HSE06 at r²SCAN's lattice gives C on P's site in zinc-blende InP in F-43m (charge -1, Td symmetry) a mean distance from C to 4 In neighbours (for the defect's C, 64-site cell, one k-point) of 2.229 Å.